Formula, Symmetry, Case, Method, Remark, Result
paraelectric Al2BaO4, -, "Al-site Fe, 25% Fe", DFT-PBEsol, -, net spin moment of the cell 5 μB; largest spin moment on one atom 3.786 μB
monoclinic Ba2HfTe4, P21/m, "neutral Hf monovacancy, 28-atom cell", PBEsol+SOC, "doubtful: the moment doesn't fit the electron count, so bands are partly filled on this k-mesh", "net spin moment of the cell 0.528 μB; largest spin moment on one atom 0.125 μB; largest orbital moment on one atom, in size 0.065 μB"
hexagonal Fe5Si3, P63/mcm, "Fe-site Sb (15-fold site), 1 in 20", DFT-PBEsol, doubtful, net spin moment of the cell 25.95 μB
Sc2HfSiO7, Cm, "neutral Hf vacancy, 44-atom cell", DFT-r2SCAN, -, net spin moment of the cell 4 μB; largest spin moment on one atom 0.829 μB
tetragonal O4Sn2Ti, P42/mbc, "Sn-site Mn, 1 in 8", LDA+U, -, net spin moment of the cell 5 μB; largest spin moment on one atom 4.686 μB
BaMgBiH, P3m1, "neutral Bi vacancy, 32-atom cell", DFT-PBEsol, doubtful, net spin moment of the cell 1 μB
hexagonal InO3Y, P63cm, "Y-site Ca (site 2 of 2), 1 in 6", HLE17, -, net spin moment of the cell 1 μB; largest spin moment on one atom 0.122 μB
trigonal Bi2O6Sr, P-31m, "Bi-site Hf, 1 in 6", TM, -, net spin moment of the cell 0.998 μB; largest spin moment on one atom 0.109 μB
K3LiIrO4, C2/c, "neutral K vacancy (4-fold site), 36-atom cell", r2SCAN+D3(BJ)-ATM, -, net spin moment of the cell 11 μB; largest spin moment on one atom 1.285 μB
half-Heusler CoGeV, -, "neutral Ge-on-vanadium antisite defect, 24-atom cell", DFT-PBEsol, -, net spin moment of the cell 0.942 μB; largest spin moment on one atom 0.072 μB
CaIMgSb, -, "Ca-site Ag in a sheet, 1 in 8", sX-LDA, doubtful, net spin moment of the cell 0.000 μB; largest spin moment on one atom 0.000 μB
trigonal In6SSe5, P3m1, "In-site Cd (site 2 of 6), 1 in 18", DD-RSH-CAM, doubtful, net spin moment of the cell 1 μB
β′-MoO3, -, "Mo-site Na (6-fold site), 1 in 8", DFT-PBEsol, doubtful, net spin moment of the cell 1 μB; largest spin moment on one atom 1.058 μB
tetragonal CrF4Sr, I4/mcm, "neutral F monovacancy, 24-atom cell", LAK, -, net spin moment of the cell 17 μB; largest spin moment on one atom 4.121 μB
8H-SiC, P63mc, "Pd substituting for Si (site 1 of 4), 12.5% Pd", DFT-PBEsol, doubtful, net spin moment of the cell 0.272 μB; largest spin moment on one atom 0.095 μB
rhombohedral AsCr3Cu2S8, R-3m, "neutral Cr monovacancy, 28-atom cell", HISS, -, net spin moment of the cell 10.92 μB; largest spin moment on one atom 2.871 μB